{"compound": "ordered Hf0.5Zr0.5N", "space_group": "R-3m", "method": "PBEsol", "volume [Å3/atom]": 11.6}
{"compound": "Sc3FeO", "space_group": "Pm-3m", "system": "-1.5% biaxial strain in the (111) plane, other dimensions held", "method": "r2SCAN", "total magnetic moment per atom [μB/atom]": 0.23}
{"compound": "Ga3AlSeS5", "space_group": "Cm", "method": "PBEsol", "formation energy from the elements [eV per atom]": -0.75}
{"compound": "TlHF2", "space_group": "R-3m", "system": "-0.5% uniaxial strain along [0001]", "method": "HSE06", "theoretical direct gap Eg,dir [eV]": 5.600}
{"compound": "TiIrGe", "space_group": "P63/mmc", "method": "PET-OMAD-S (machine-learned potential)", "Voigt–Reuss–Hill shear modulus [GPa]": 39.19, "E_Hill [GPa]": 110.1, "elastic stiffness constant C11 [GPa]": 319.0, "elastic stiffness constant C12 [GPa]": 195.2, "elastic stiffness constant C13 [GPa]": 121.6, "elastic stiffness constant C33 [GPa]": 252.2}
{"compound": "GaPSe3Te", "space_group": "P1", "method": "PBEsol", "volume [Å3/atom]": 26.9}
{"compound": "ordered Rb1.5K0.5Se", "space_group": "P-4m2", "method": "LDA", "formation energy from the elements [eV per atom]": -1.11}
{"compound": "L21 Co2FeAl", "method": "PBEsol", "remark": "without LO-TO splitting", "maximum zone-center phonon frequency (no LO-TO splitting) [cm-1]": 361}
{"compound": "Nb2Cr3Co", "space_group": "R-3m", "method": "PBEsol", "volume [Å3/atom]": 13.1}
{"compound": "Mg2TaN3", "space_group": "Cmc21", "method": "r2SCAN", "remark": "without LO-TO splitting", "maximum zone-center phonon frequency (no LO-TO splitting) [cm-1]": 863}
{"compound": "HfTiO4", "space_group": "C2/m", "method": "r2SCAN", "remark": "without LO-TO splitting", "maximum zone-center phonon frequency (no LO-TO splitting) [cm-1]": 817}
{"compound": "HfZrNiS4", "space_group": "Cm", "system": "+1% biaxial strain parallel to (001)", "method": "HISS", "theoretical bandgap [eV]": 1.24}
{"compound": "Ag2Al2Se3Te", "space_group": "C2", "system": "-1% biaxial strain in the (001) plane", "method": "AK13", "theoretical bandgap [eV]": 2.60}
{"compound": "WTiSe3Te", "space_group": "P3m1", "system": "-1.5% biaxial strain parallel to (0001)", "method": "r2SCAN+D3(BJ)", "theoretical bandgap [eV]": 0.00}
{"compound": "Pt2AgGa", "space_group": "I4/mmm", "method": "PET-OMat-S (machine-learned potential)", "softest optical mode frequency at q = 0 (negative if unstable) [cm-1]": 85.00}
{"compound": "Sr2NaLaIr", "space_group": "P4/mmm", "method": "r2SCAN", "ρ0λ along c [10⁻¹⁶ Ω m²]": 30.14}